r2SCAN gives boron at an interstitial site (B_i) in monoclinic HfO2 (P21/c, #14) (charge +3, C1 symmetry, atom: the defect's B, with 4 O and 3 Hf as neighbours) (remark: the structure may be metastable in r2SCAN) a highest single-atom vibrational wavenumber with all other atoms frozen of 1008 cm⁻¹, a ν̃_E (intermediate-stiffness axis, all other atoms fixed) of 923 cm⁻¹ and a ν̃_E (softest axis, all other atoms fixed) of 628 cm⁻¹.

PBEsol on rescaled r²SCAN geometries predicts that a free-standing 0.41 nm thick (100) film of Au (Fm-3m) (2 atomic layers, 300 K, current along [011]) (remark: not checked against measurements) has a ballistic Landauer conductance per unit width at μ − E_F = -0.2 eV of 5.14 G₀/nm, a ballistic Landauer conductance per unit width at μ − E_F = -0.1 eV of 5.26 G₀/nm, a ballistic Landauer conductance per unit width at μ − E_F = +0.1 eV of 5.46 G₀/nm and a ballistic Landauer conductance per unit width at μ − E_F = +0.2 eV of 5.57 G₀/nm.

PBEsol gives ZrO2 (polar orthorhombic Pca2₁) doped with Sb on 6.25% of the cation sublattice and charge-balanced by vacancies on 1.56% of O sites (zero pressure, single Zr30Sb2O63 SQS realization, uniform (no nucleation or domain walls) switching via Pbcm with through-plane O displacement past the cations) (remark: not checked against measurements) a barrier height for polarization switching of 132.2 meV per formula unit, an E_reversed − E_initial (dopants fixed in place) of -0.1 meV per formula unit and a half of the polarisation reversal 2P_s along the c-axis of 68.0 μC/cm².

PBEsol predicts that a rutile TiO2 supercell of 8 formula units containing 1 oxygen vacancy and 2 N substituting for O (T = 0 K, single domain, strain fixed at the zero-stress geometry, most favorable configuration found, SG Imm2, ideal rutile cell axes, a ≤ b) (remark: the same calculation in r2SCAN+rVV10 missed its lab check; undoped rutile TiO2 comes out much too soft) has a min. principal dielectric constant (static) of 56.8, a middle eigenvalue of the static dielectric tensor of 72.3 and a largest principal static dielectric constant of 105.

r2SCAN predicts that K on In's site in bixbyite In2O3 (Ia-3) (S6-symmetric In site, charge -2) has a d(K–O) for the 6 closest O atoms of 2.51 Å.

LDA on r²SCAN+rVV10 geometries gives a free-standing (110) film of 10 cation layers cut from zinc blende (F-43m) AlN (2×2 slab supercell, top and bottom each binding 5 H2O per 54 Å² cell, (hkl) in the 4.4 × 4.4 × 4.4 Å setting) (remark: the same calculation in r2SCAN+rVV10 missed its lab check) a surface energy per unit area (mean of both faces, relative to the crystal and free H2O at 0 K) of -1.8 J/m² and an adsorption energy per H2O relative to the bare film (negative if favorable) of -2.978 eV.

ωB97X-D3(BJ) predicts that gaseous GeH2(OMe)2 (name: dimethoxygermane) has an energy of zero-point vibrations of 2.742 eV.

HSE06 ΔSCF on r²SCAN+rVV10 geometries predicts that a C atom (bonded to 3 H and C) of intact adsorbed acetic acid on clean (110) surface of InP (areal coverage of 0.68 per square nanometer) (remark: its lab check passed, but had no case like this) has a C 1s binding energy (referenced to the vacuum level of the adsorbate-free surface, calibrated to one measured line) of 290.81 eV.

r2SCAN predicts that an O atom (bonded to 3 In; to 3 In and 1 Zn without the defect; 3.31 Å from the defect) at an O vacancy holding one H (charge -1; as H on metal; the missing O was bonded to 1 In and 2 Zn; nearest metals Zn at 1.9 Å, Zn at 2.2 Å, In at 2.4 Å, In at 2.8 Å and Zn at 3.1 Å) in amorphous In-Ga-Zn oxide (In:Ga:Zn = 2:1:3) (remark: not checked against measurements; a learned potential made the glass; it may ionize in a larger cell; metals trap two of the electrons, and in HSE06 such forms are almost never as stable as charge +1; without the cell's charged background, about 0.2 eV higher per unit of positive charge; with the core hole its sign may differ) has a ΔE_B(O 1s, initial state) with respect to the pristine-film O average of -0.35 eV and an O 1s BE shift (initial state only, same atom, defective minus pristine) of 0.23 eV.

TASK on r²SCAN geometries predicts that 3C-SiC (F-43m) with As on 0.926% of the C sites (4.5×10²⁰ cm⁻³) (periodic array of neutral dopants, at the undoped r2SCAN lattice, no spin-orbit coupling) (remark: not checked against measurements) has a dopant-induced VB edge shift (host-core reference) of 0.008 eV, a retained spectral weight at the valence band maximum (VBM) of 97 %, a fraction of the valence band edge state on arsenic of 2.0 %, a host-core-aligned shift of the conduction band minimum (CBM) with doping of -0.052 eV, a spectral weight retained by the conduction band edge of 99 % and a CBM weight on As of 0.9 %.

r2SCAN gives an O atom (neighbours Zn at 2.01 Å (which has 4 O), Zn at 2.07 Å (4 O), In at 2.10 Å (4 O), In at 2.11 Å (5 O); 3.06 Å from the defect) at an O vacancy (charge +1; the missing O was bonded to 1 In and 3 Zn; nearest metals Zn at 1.9 Å, In at 1.9 Å, Zn at 2.3 Å, Zn at 2.5 Å and Zn at 3.5 Å) in amorphous oxide with a metal composition of In:Ga:Zn = 1:1:2 (remark: a learned potential made the glass; this form is never the stable one in HSE06) a N_s↑ − N_s↓ in the atom's PAW sphere of 0.006 electrons and a spin-up minus spin-down p occupancy of the atom's PAW sphere of 0.072 electrons.

r2SCAN gives oxygen at a Σ7 (321)[-111] symmetrical tilt grain boundary in face-centered cubic copper (interstitial occupancy, solute areal density of 1.05×10¹⁴ cm⁻²) a min. O-Cu interatomic distance, d_min of 1.97 Å, an oxygen solute charge by Bader partitioning of -1.10 e and a grain boundary expansion relative to the clean boundary, measured along the boundary normal of 0.07 Å.

HSE06 (partly with r²SCAN force constants) + T-matrix and Boltzmann transport predicts that interstitial Zn in BN (F-43m) (charge +2, no free-carrier scattering) (remark: the same calculation in r2SCAN missed its lab check on dopants that give free carriers; the defect's scattering is probably a little low; from a small supercell, whose images affect the defect strongly) has a lattice thermal conductivity at room temperature for a defect concentration of 1 × 10¹⁷ cm⁻³ of 899 W/mK, a κ_L at room temperature with 1 × 10¹⁸ defects/cm³ of 854 W/mK, a 300 K lattice thermal conductivity at a defect density of 1E19 cm-3 of 650 W/mK and a lattice thermal conductivity (LTC) with 1 × 10^20 defects/cm^3 at room temperature of 271 W/mK.

rev-vdW-DF2 predicts that one tantalum atom incorporated on the cobalt sublattice of CoAl at 2.1 Å below the Al/Co-terminated (110) face (remark: this method missed its lab check on pure metals; reference state: run without spin, though it may be magnetic) has an impurity segregation energy, E(this site) − E(same site type 4.1 Å deep) of -1.50 eV.

r²SCAN+rVV10 predicts that tetragonal (P42/nmc) HfO2 with Ti on 6.25% of the cation sites (clamped to the polar phase's (111) plane at -1% biaxial strain, in its own lowest orientation, one quasi-random Hf30Ti2O64 cell) (remark: the tetragonal cell is distorted, and is tetragonal only on average) has an average effective coordination number of Ti of 4.3, a mean bond distance of Ti to its bonded neighbours of 1.886 Å, an average effective coordination number of Hf of 6.5, a mean bond distance of Hf to its bonded neighbours of 2.126 Å, an average effective coordination number of O of 3.2 and a mean bond distance of O to its bonded neighbours of 2.110 Å.

r²SCAN+rVV10 predicts that scandium-doped wurtzite AlN (8.33% of cation sites) ((0001) film, equibiaxial strain -1%, one SQS realization (Al44Sc4N48), single polarization domain) (remark: not checked against measurements) has an elastic tensor component C11 of 395 GPa, an elastic tensor component C12 of 157 GPa, an elastic tensor component C13 of 120 GPa, an elastic tensor component C33 of 359 GPa and an elastic tensor component C44 of 111 GPa.

r²SCAN on HSE06 geometries predicts that a defect pair of a single vacancy and hydrogen at an interstitial site (V_Si–H_i) in Si (charge 0, spin 1/2, about Cs symmetry, nucleus: Si with 4 Si at 2.36 Å, 5.9 Å from the atom with the most spin, mean of 2 alike) has a Voronoi spin population of the atom of 0.017 electrons.

HSE06 on r²SCAN geometries predicts that an O atom (neighbours Zn at 1.92 Å (which has 4 O), In at 2.09 Å (4 O), In at 2.45 Å (6 O), In at 2.48 Å (5 O); 2.73 Å from the defect) at an O vacancy (charge +2; the missing O was bonded to 2 In and 1 Zn; nearest metals In at 2.2 Å, Zn at 2.3 Å, In at 2.4 Å, Ga at 3.2 Å and In at 3.5 Å) in low-density amorphous InGaZnO4 (4.75 g/cm³) (remark: such values missed their lab check; a learned potential made the glass; includes a lasting rearrangement of the glass) has a ¹⁷O quadrupolar coupling constant C_Q of 6.47 MHz and a quadrupolar asymmetry of 0.68.

scalar-relativistic Hartree-Fock gives a free pair of neutral sulfur and gold atoms (lowest electronic state found, head-on collision, vs. center-of-mass energy) (remark: not checked against measurements) a classical turning point at 1 eV of 1.857 Å, a classical turning point at 3 eV of 1.754 Å, a classical turning point at 10 eV of 1.556 Å, a classical turning point at 30 eV of 1.331 Å, a classical turning point at 100 eV of 1.066 Å and a classical turning point at 300 eV of 0.838 Å.

rev-vdW-DF2 gives the dissociation of adsorbed BF into adsorbed B and F on Mo(110) (remark: not checked against measurements) an energy change of the surface reaction, each species adsorbed on its own of 0.37 eV.

PBEsol predicts that wurtzite AlN with La on 8.33% of the cation sites (stress-free, one quasi-random Al44La4N48 cell) (remark: the same calculation in r2SCAN+rVV10 missed its lab check) has an ε_∞ perpendicular to c of 5.10 and an electronic contribution-only relative permittivity ε_∞,33, 3 ∥ c of 5.28.

rev-vdW-DF2 predicts that TaF5 adsorbed on a bare NiSi(010) slab, Pnma convention with the shortest lattice constant along b (coverage 0.89 per nm², reacted: split into TaF4 (on Si) and F (on Si), 1 Ta-F bond opened) (remark: not checked against measurements; the thin slab distorts; counts from the monomer, though the vapour can be largely dimers; other products may be lower) has a ΔE_ads, reactive, from the gas phase (exothermic < 0) of -1.78 eV.

rev-vdW-DF2//r²SCAN+rVV10 predicts that the reaction N2H4 → NHNH2* + H* (dissociative adsorption) on Ru(0001) with an ordered (2×2) adlayer of hcp-site O at θ = 1/4 (1.01 nm² surface cell) (remark: r2SCAN+rVV10 missed its lab check on barriers) has a surface reaction barrier from the adsorbed reactant, E_act of 0.43 eV, an energy of the transition state above the separated reactants of -1.23 eV and an activation energy of the reverse reaction of 0.04 eV.

rev-vdW-DF2//r²SCAN+rVV10 gives the reaction O-H* + HfCp(OMe)3 → O-Hf(OMe)3* + CpH (HfCp(OMe)3 = (cyclopentadienyl)trimethoxohafnium) on amorphous SiO2 with 4.1×10¹⁴ OH/cm² (1.45 nm² supercell) (remark: r2SCAN+rVV10 missed its lab check on barriers; one patch of a glass that a learned potential made; the reference surface relaxed to a lower form; the slab has a lower form) a saddle-point energy relative to the isolated reactants of -0.16 eV.

ωB97M-V/SMD//B3LYP-D4 gives Si(NH2)2F-NHSiH3 in water (unreacted, with the bond to be attacked shown as a dash) a Wiberg bond order between the central Si and the leaving N of 0.76, a partial charge on the central Si from IAO population analysis of 1.85 e, an IAO charge q(N) of the leaving atom of -1.21 e, a highest occupied orbital eigenvalue ε_H of -9.524 eV and a LUMO eigenvalue (state may have diffuse character) of 0.815 eV.

PBE0-D3(BJ)//ωB97X-D3(BJ) predicts that gaseous C6F12O (name: perfluoro(2-methyl-3-pentanone)) has a VIE of 11.34 eV and an IE_ad of 10.81 eV.

a collision-limit estimate on CCSD(T)//PBE0-D3(BJ) gives the gas-phase reaction Sb(nPr)3 → Sb(nPr)2 + nPr (remark: not checked against measurements) a log10 of an upper bound on the high-pressure rate constant in s⁻¹ at 200 °C of -5.9, a log10 of an upper bound on the high-pressure rate constant in s⁻¹ at 300 °C of -1.3 and a log10 of an upper bound on the high-pressure rate constant in s⁻¹ at 400 °C of 2.0.

optB88-vdW//r²SCAN+rVV10 gives the reaction BuSH → C4H9* + S* + H* (in which further bonds part too; BuSH = butanethiol) on bare W(110) (1.13 nm² cell) (remark: r2SCAN+rVV10 missed its lab check on barriers; a lower path may exist) an E_TS − E_IS, with the adsorbed state as initial state (IS) of 0.89 eV and a saddle-point energy relative to the isolated reactants of -0.94 eV.

HSE06 on r²SCAN+rVV10 geometries predicts that ZrO2 (polar orthorhombic Pca2₁) doped with Ca on 3.12% of the cation sublattice and charge-balanced by vacancies on 1.56% of O sites (film constrained in plane to the (001) net of the polar phase, biaxially strained by +1%, own lowest-energy orientation, alloy modeled by one Zr31CaO63 SQS) (remark: not checked against measurements) has a HOMO energy relative to the polar Pca2_1 film, anion-aligned of -0.01 eV and a conduction band edge relative to that of the polar Pca21 film, with levels aligned at the anions of 0.03 eV.

rev-vdW-DF2//r²SCAN+rVV10 predicts that the reaction 1/2 F2(g) → F(surface) on F-adsorbed Ir(111) (θ = 11.8 F/nm², initially adsorbate-free surface) (0.76 nm² surface cell) (remark: r2SCAN+rVV10 missed its lab check) has an avg. reaction energy, zero to current coverage of -2.40 eV and an interval-averaged reaction energy (coverage from 7.9/nm² to the current coverage) of -2.38 eV.

DD-RSH-CAM gives a substitutional potassium impurity (K_Ge) in Ge a shortest K–Ge separation, defect charge -1 of 2.79 Å, a K displacement from the ideal lattice site, charge state -1 of 1.48 Å, a shortest K–Ge separation, defect charge -2 of 2.78 Å, a K displacement from the ideal lattice site, charge state -2 of 1.46 Å, a shortest K–Ge separation, defect charge -3 of 2.84 Å and a K displacement from the ideal lattice site, charge state -3 of 1.41 Å.

HSE06 gives N migration by the vacancy mechanism in 4H-SiC (P63mc) (path: the lowest for long-range travel within one plane, on C's site, paired with a vacancy of C, charge +2) (remark: a rival form or path lies close; the pair may not be bound; the supercell may bias an open shell's anisotropy; not checked against measurements) a ΔP_min, lowest principal value of the transition-state elastic dipole tensor less the orientational average of the ground-state one (P > 0 for expansion) of -9.0 eV, a ΔP_2 (ΔP_1 ≤ ΔP_2 ≤ ΔP_3), principal values of the saddle-point elastic dipole minus the orientation-averaged ground-state dipole, positive = expansive of 1.6 eV and a maximum eigenvalue of the elastic dipole difference P_saddle − ⟨P_gs⟩, with ⟨ ⟩ the average over orientations (positive = expansive) of 24.0 eV.